DFT results

formula  space group  case  method  remark  result
non-crystalline In-Zn oxide of metal composition In:Zn = 1:1  -  O atom (bonded to 3 In and 1 Zn; 3.74 Å from the defect) at interstitial H (charge +1; as a hydroxyl; nearest metals Zn at 2.2 Å, In at 2.6 Å, In at 2.7 Å, In at 2.7 Å and In at 2.9 Å)  r²SCAN  not checked against measurements; a learned potential made the glass; without the cell's charged background, about 0.2 eV higher per unit of positive charge; with the core hole its sign may differ  initial-state O 1s binding energy relative to the average for oxygen in the defect-free film 0.19 eV; initial-state chemical shift of the O 1s XPS binding energy from the same atom's defect-free value -0.04 eV
Al7BN8  Cm  rhenium substitutional on boron (Re_B), ordered alloy  HSE  -  r_min(Re–N), charge state q = +4 1.81 Å; off-center displacement of Re (charge state +4) 0.12 Å; r_min(Re–N), charge state q = +3 1.84 Å; off-center displacement of Re (charge state +3) 0.17 Å; r_min(Re–N), charge state q = +2 1.91 Å; off-center displacement of Re (charge state +2) 0.25 Å
transfer of one nitrogen atom from N2O* to the surface, leaving NO*, on Ir(111) initially covered with 1.9 EtCp groups/nm²  -  slab cell with a surface area of 1.61 nm²  harmonic transition-state theory on RPBE//rev-vdW-DF2  -  common logarithm of the reaction probability per surface collision from the gas phase at 300 °C, layer blocking not included -10.9
silicon-rich amorphous SiN:H network in which H makes up 13% of the atoms (Si52N56H16 cell)  -  reaction Si-H + HCl → Si-Cl + H2 of one molecule with one Si-H bond, at one 1.48 Å Si–H bond selected for a low transition-state energy, attacked Si coordinated by 1 H and 3 N, leaving H by 1 Si  PBE0-D3(BJ) on r²SCAN+rVV10 geometries  not checked against measurements; the glass is a bond-switching model  ΔE(free molecule + empty glass → pre-reaction complex) -0.41 eV
clean (110)-oriented RuAl surface  -  surface Ru atom (bonded to 6 Al and 4 Ru, and to N of the adsorbate; 0.1 Å above the adsorbate-free surface's top heavy atom) beside intact adsorbed EtNH2, adsorption density 1.00 nm⁻²  RPBE ΔSCF on r²SCAN+rVV10 geometries  its lab check passed, but had no case like this; its calibration, in a metal, may not carry over  Ru 3d5/2 binding energy (referenced to the Fermi level, calibrated to one measured line) 278.89 eV
amorphous InGaZnO4 surface with 6.9 OH groups per nm²  -  band of the Ga-O stretch of OH bonded to Ga (one mode per cell) at the reacting site after the step O-SiH3* + H2O → O-SiH2(OH)* + H2 (earlier: SiH3(NiPr2) binds at O-H and loses NiPr2 as HNiPr2), 1.2 nm² per periodic cell  rev-vdW-DF2  not checked against measurements; one small patch, and a learned potential made the glass; the product may have lower forms  per-cell infrared absorption intensity for light polarized normal to the surface 11 km/mol
the transition state for diffusion of O into the Ni-terminated δ-Ni2Si(100) surface  -  axes b < a < c, the most weakly bound atom of an adsorbed layer of 9.6 O atoms/nm² (5 per cell), with the others left on the surface, between its most stable site on the surface and that up to 2.15 Å deep  rev-vdW-DF2  magnetic, but relaxed without spin; the highest saddle may be that of a move along the surface; the saddle leads to a state with another adatom moved  smaller of the two oxygen normal-mode frequencies transverse to the reaction path with the host immobilized 328 cm^-1; O local vibrational mode (LVM) frequency, higher of two normal to the migration path, host frozen 615 cm^-1
amorphous In-Zn oxide (In:Zn = 1:3)  -  O atom (bonded to 2 In and 1 Zn at 1.90 to 2.12 Å), defect-free, quenched sample 5  r²SCAN with semicore states  such values missed their lab check; a learned potential made the glass  ¹⁷O quadrupole coupling constant (C_Q) -3.03 MHz